formula  symmetry  case  theory  remark  N(E) within ~0.2 eV of E_F [states/eV per atom]
Ir2ZnGa  P4/mmm  (110) slab, t_film = 10.6 Å  DFT-HSE06  doubtful  0.299